Computed values

dichromium pentafluoride (Cr2F5) (space group C2/c, no. 15), element: Cr by r2SCAN+U+V -> mean U by linear response in r2SCAN 5.76 eV, mean V to the ligands by linear response in r2SCAN 1.40 eV